Formula & Space group & Case & Method & Remark & Result \\
\hline
γ-TiCu & - & - & RPBE + Boltzmann transport & the same calculation in r2SCAN missed its lab check & phonon-limited electrical resistivity along a at 295 K 17.2 uOhm cm; phonon-limited electrical resistivity along c at 295 K 23.8 uOhm cm; orientationally averaged phonon-limited resistivity at 295 K 18.9 uOhm cm \\
a-InGaZnO4 & - & O atom (neighbours Ga at 1.93 Å (which has 4 O), Ga at 1.99 Å (5 O), Zn at 2.11 Å (5 O), In at 2.17 Å (3 O); 3.02 Å from the defect) at an O vacancy holding one H (charge 0; as H on metal; the missing O was bonded to 1 In and 3 Zn; nearest metals In at 1.6 Å, Zn at 2.2 Å, Zn at 2.3 Å, Zn at 3.0 Å and In at 3.2 Å) & HSE06 on r2SCAN geometries & a learned potential made the glass; it may ionize in a larger cell; this form is never the stable one in HSE06 & s-channel spin population in the atom's projector augmented-wave sphere 0.005 electrons; p-projected spin density integrated over the atomic PAW sphere 0.041 electrons \\
missing O atom near the interface of amorphous HfO2 with amorphous InGaZn4O7 & - & at a depth of 5.1 Å in amorphous InGaZn4O7 from interface 2, with 2 Ga and 2 Zn nearest neighbors & DFT (r2SCAN) & one site in one model; one charge is only metastable; the defect moves or rebonds away from this site; a lower structure may be missing; the same calculation in HSE06 missed its lab check & Et − Ev (+2/+1), a-InGaZn4O7 3.35 eV \\
zirconium(III) nitride & Fm-3m & freestanding 0.65-nm-thick (110)-oriented thin film, 4-atomic-layer-thick film & DFT (r2SCAN) & not checked against measurements; magnetic here, unlike the bulk, perhaps spuriously & per-atom excess energy E_exc vs. bulk (0 K) 0.650 eV atom⁻¹; surface excess energy based on nominal area at 0 K 2.80 J m-2 \\
Si nitride Si-N bond cleavage by F⁻ (Si(NH2)(OH)2-NH2 cluster, water as solvent) & - & with 3 extra explicit water molecules and 1 M etchant, via an associative route & ωB97M-V/SMD//B3LYP-D4 & this method missed its lab check & G_rel of the 4th TS (Si–N bond-breaking step, 25 °C, separated reactants as reference) 28.4 kJ/mol; G_rel of the product complex (25 °C, reference: infinitely separated reactants) -13.3 kJ/mol \\
reaction [SiF3–OB(OH)3]⁻(aq) + OH⁻(aq) (Si–O cleavage, borosilicate glass cluster model) & - & with 3 extra explicit water molecules and 1 M etchant, via an associative route & ωB97M-V/SMD//B3LYP-D4 & this method missed its lab check; continuum solvation is poor at so high a charge & third-intermediate (adduct) electronic energy relative to the reactants at infinite separation -115.4 kJ/mol; Eel(TS4, Si–O cleavage) − Eel(separated reactants) -97.5 kJ/mol; electronic energy ΔE of the product complex referenced to the free reactants -135.4 kJ/mol \\
gaseous IrCl4⁺ & - & singlet, cation of: iridium tetrachloride & ωB97X-D3(BJ) & - & Ir–Cl distance (center to ligand) 2.145 Å; smallest Cl–Ir–Cl valence angle 109 degrees; largest Cl–Ir–Cl bond angle 110 degrees \\
YNiGe & Pnma & r2SCAN structure, axes b < a < c & DFT-PBEsol & - & ρλ along the a axis at constant λ 19.0 ×10⁻¹⁶ Ω m²; ρ₀λ product along b (constant mean free path approximation) 11.2 ×10⁻¹⁶ Ω m²; ρ₀λ product along c (constant mean free path approximation) 21.9 ×10⁻¹⁶ Ω m²; product of bulk resistivity and electron mean free path ρ0λ (constant λ, conductivity averaged over directions) 16.0 ×10⁻¹⁶ Ω m² \\
indium gallium oxide (amorphous, 1 In per 5 Ga) & - & O atom (bonded to 3 Ga; 2.45 Å from the defect) at an O vacancy (charge 0; the missing O was bonded to 2 In and 2 Ga; nearest metals In at 2.0 Å, In at 2.0 Å, Ga at 2.1 Å, Ga at 2.5 Å and Ga at 3.1 Å) & HSE06 on r2SCAN geometries & such values missed their lab check; a learned potential made the glass & ¹⁷O quadrupolar coupling constant C_Q 6.64 MHz \\
hafnium disilicide & Cmcm & substitutional Si on the Hf sublattice paired with a single Hf vacancy & RPBE + transition-state theory with r2SCAN vibrations & the same calculation in r2SCAN missed its lab check on diffusion in compounds; a lower path may exist & base-10 logarithm of the a-axis defect diffusivity in cm²/s at 300 °C -30.0 \\
wz-Al0.67Sc0.33N with a cation-site La concentration of 8.33% & - & no applied stress, one quasirandom Al28Sc16La4N48 supercell, single-domain homogeneous reversal by way of the h-BN-type structure & DFT (r2SCAN) & the same calculation in r2SCAN+rVV10 missed its lab check; real films switch at far lower fields & intrinsic coercive field from the maximum slope of the switching path, forward 20.6 MV/cm; intrinsic coercive field from max. dE/dP along the path, backward switching 21.7 MV/cm \\
the gas-phase dissociative ionization e⁻ + TiCl2Br → TiCl2 + Br⁺ + 2 e⁻ & - & - & B2GP-PLYP-D3(BJ)//ωB97X-D3(BJ) & not checked against measurements & thermochemical threshold Eth(0 K) 15.50 eV \\
interstitial H in amorphous In-Ga-Zn-O with an In:Ga:Zn atomic ratio of 2:2:1 & - & structure 1, 168 atoms per cell & HISS & a learned potential made the glass; the activation energy is too high, to judge by measurements & macroscopic migration barrier, highest saddle on the easiest long-range path minus deepest-site energy, q = +1 1.50 eV \\
MoO2Cl2 adsorbed on Mo(110) precovered with 8.0 Cl per nm² & - & 1.12 nm² cell & optB88-vdW//rev-vdW-DF2 & the same calculation in rev-vdW-DF2 missed its lab check on clean surfaces; the layer rearranges into a higher form than its reference, and a lower one may exist & chemisorption or physisorption energy (negative if bound) -1.38 eV \\
Y-doped antipolar orthorhombic Pbca Hf0.5Zr0.5O2 with 6.25% Y on the cation sites and 1.56% charge-compensating O vacancies on the O sites & - & coherent with the (001) plane of the polar phase at -3% biaxial strain, in its own most stable orientation, one SQS supercell (Hf15Zr15Y2O63) & HSE06 on r2SCAN+rVV10 geometries & not checked against measurements & highest occupied level relative to that of the polar Pca2_1 film, aligned at the anions -0.20 eV; conduction-band offset relative to the polar Pca21 film (anion-aligned) -0.06 eV \\
a-In–Ga–Zn–O with cation ratio In:Ga:Zn = 4:2:3 & - & In atom (neighbours O at 2.18, 2.18, 2.19, 2.19 and 2.20 Å; H at 1.89 Å; nearest metal Ga at 2.97 Å; 1.89 Å from the defect) at an O vacancy holding two H (charge 0; as two H on metals; the missing O was bonded to 3 In; nearest metals In at 1.9 Å, In at 2.2 Å, In at 2.3 Å, Zn at 2.9 Å and Zn at 3.2 Å) & r2SCAN ΔSCF & not checked against measurements; a learned potential made the glass & In 3d chemical shift in binding energy, referenced to the average of all In sites in the defect-free film -0.10 eV \\
L12 Al3Sc & Pm-3m & Zn on Sc's site & DFT-PBEsol & not checked against measurements & trace of the relaxation volume tensor 0.0 Å³; formation energy sensitivity to equibiaxial tensile strain in the (001) plane, ∂E_form/∂ε 0 meV/%; strain coefficient of the formation energy for uniaxial stress along [100], tension positive 0 meV/% \\
4H-carborundum & - & O_{C}-V_{C} associate, 4H polytype, charge 0, on the C site with 4 Si at 1.89 Å and the C site with 4 Si at 1.88 to 1.90 Å, atom: O with 3 Si at 1.84 to 1.85 Å, part of the defect & PBEsol ΔSCF on r2SCAN geometries & such values missed their lab check & O 1s core-level binding energy shift relative to substitutional O on the C site in charge state +2 -1.09 eV \\
m-Hf0.5Zr0.5O2 (space group P21/c) with substitutional Al at 12.5% of cation sites and F at 6.25% of anion sites & - & relaxed lattice parameters and positions (zero stress), one Hf14Zr14Al4O60F4 SQS, no configurational averaging & DFT (LDA) & not checked against measurements & tr(ε∞)/3 4.80 \\
wurtzite AlN & P63mc & Hf on Al's site next to O on N's site, in its lowest form at each charge & DFT (r2SCAN) & not checked against measurements & minimum principal component of the elastic dipole tensor, charge state +1, Fermi level at the valence band maximum (positive for expansion) 7.6 eV; second-largest principal value of the elastic dipole tensor Pij at q = +1 with the Fermi level at the valence band edge (positive sign for expansion) 9.5 eV; largest principal value of the elastic dipole tensor in charge state +1 with the Fermi level at the VBM (positive for lattice expansion) 15.6 eV \\
silicon on the Al sublattice at the Σ3 (112)[1-10] symmetric tilt grain boundary in RuAl with the CsCl structure & - & solute coverage 1.15 atoms/nm² & LAK + Landauer transport & the same calculation in r2SCAN missed its lab check on pure metals' clean boundaries; the solute hardly binds there; the solute's site lies off the boundary plane; may not be converged & ΔγGB (specific resistance change from the clean GB) 0.010 fΩ m²; areal resistance 0.707 fΩ m²; average electron reflection coefficient 49.1 %; Landauer conductance per unit area 0.6940 ×10¹⁵ S/m² \\
amorphous Al2O3 surface bearing 7.2 OH groups per nm² & - & reaction [CHO2]* + MoCl5 → Cl* + [CHO2]MoCl4* at a full inhibitor layer of HCOOH (bound by HCOOH + OH* → CHO2* + H2O; 4.5 per nm²), less one molecule per cell,, 1.11 nm² periodic slab model & rev-vdW-DF2//r2SCAN+rVV10 & not checked against measurements; one patch of a glass that a learned potential made; the slab has a lower form & ETS − E(separated reactants) 0.12 eV; Ea from the adsorbed state 1.42 eV \\
the gas-phase reaction ZnCl(NiPr2) → ZnCl + NiPr2 & - & - & a collision-limit estimate on ωB97M(2)//PBE0-D3(BJ) & not checked against measurements & upper limit of log10 k∞ (k∞ in s⁻¹) at 200 °C -15.1; upper limit of log10 k∞ (k∞ in s⁻¹) at 300 °C -9.3; upper limit of log10 k∞ (k∞ in s⁻¹) at 400 °C -5.1 \\
a-InGaZnO (In:Ga:Zn = 1:3:6) with one O atom replaced by F & - & EF = EC, with ½F2 and ½O2 as reference states & HSE06 (relaxed in HSE06) & a learned potential made the glass; not checked against measurements & SD of E_form over sites (charge state +1) 0.26 eV \\
one Zn atom on free-standing monolayer 1H-MoS2 with a vacancy of one Mo and three of its S neighbours (cut from the upper face) & - & where it lands from above, in a periodic sheet of 77 atoms & r2SCAN+rVV10 & - & energy of the highest occupied state referenced to the atom-side vacuum level -5.83 eV; E_LUMO vs. vacuum level on the side with the atom -5.25 eV \\
an isolated pair of neutral Te atoms & - & lowest electronic state found, the interaction energy over the bare nuclei's repulsion & scalar-relativistic r2SCAN & not checked against measurements & V(r)/[Z₁Z₂e²/(4πε₀r)] at a separation of 2.4 Å -0.000178 \\
cassiterite (tin(IV) oxide) & - & N_{O}-H_{i} associate, charge 0, atom: Sn with 5 O at 2.06 to 2.08 Å and 1 N at 2.12 Å, 2.1 Å from the defect & PBEsol ΔSCF on r2SCAN geometries & such values missed their lab check, which had only other elements & binding-energy shift of the Sn 3d photoemission peak from its position in the defect-free material -0.13 eV \\
HfO2 (polar orthorhombic, No. 29) doped with Y and Ta on 12.5% and 12.5% of the cation sites respectively & - & mechanically free, single SQS configuration Hf24Y4Ta4O64, uniform polarization flip, spacer layers turn polar and polar layers turn into spacers & DFT (r2SCAN) & not checked against measurements; another path to the same state is lower & switching barrier Eb 43.6 meV per formula unit \\
a-In–Ga–Zn–O with cation ratio In:Ga:Zn = 3:1:2 & - & Ga atom (bonded to 4 O; 3.74 Å from the defect) at an O vacancy (charge +2; the missing O was bonded to 1 In and 3 Zn; nearest metals Zn at 2.2 Å, In at 2.3 Å, Zn at 2.5 Å, Zn at 2.5 Å and Zn at 3.4 Å) & DFT (r2SCAN) & not checked against measurements; a learned potential made the glass; without the cell's charged background, about 0.2 eV higher per unit of positive charge; with the core hole its sign may differ & initial-state Ga 1s core-level binding energy shift relative to the Ga average in the defect-free film 0.39 eV; initial-state ΔBE(Ga 1s) vs. the same atom without the defect 0.44 eV \\
gaseous ZrCl(OH)2 & - & name: chlorodihydroxozirconium & ωB97M-V//ωB97X-D3(BJ) & - & Zr 4d AO contribution to the ionized MO (vertical ionization) 66 %; Zr 5s AO contribution to the ionized MO (vertical ionization) 30 %; RMS radius of the vertically ionized orbital 1.6 Å \\
gas-phase reaction Ga(NEt2) → Ga(NHEt) + C2H4 & - & - & transition-state theory on ωB97M(2)//PBE0-D3(BJ) & not checked against measurements; a lower saddle may have been missed & log10 k_uni (s⁻¹) in the high-pressure limit at 200 °C -17.5; log10 k_uni (s⁻¹) in the high-pressure limit at 300 °C -12.1; log10 k_uni (s⁻¹) in the high-pressure limit at 400 °C -8.2 \\
a-In–Ga–Zn–O with cation ratio In:Ga:Zn = 1:2:1 & - & In atom (bonded to 6 O at 2.10 to 2.22 Å), defect-free, melt-quenched sample 3 & LAK on r2SCAN geometries & such values missed their lab check, which had only other elements; a learned potential made the glass & C_Q(¹¹⁵In) -153 MHz \\